amorphous InGaZnO4 with a low mass density of 5.53 g cm⁻³, In atom (bonded to 6 O; 3.54 Å from the defect) at an O vacancy holding two H (charge +2; as one H on metal and a hydroxyl; the missing O was bonded to 3 In and 1 Ga; nearest metals Ga at 1.9 Å, In at 2.3 Å, In at 2.4 Å, In at 2.6 Å and In at 3.5 Å)
functional: DFT-r2SCAN
remark: not checked against measurements; a learned potential made the glass; includes a lasting rearrangement of the glass; without the cell's charged background, about 0.2 eV higher per unit of positive charge; with the core hole its sign may differ
initial-state In 1s binding energy relative to the average for indium in the defect-free film: -0.03 eV
initial-state In 1s core-level binding energy shift relative to the same atom in the defect-free structure: 0.08 eV